First-principles data

Crystal & Space group & Functional & Surface energy per unit area [J m-2] \\
\hline
Ti2Cu2Nd2Ba2O11 (104) & P4/mmm & r2SCAN meta-GGA & 1.17 \\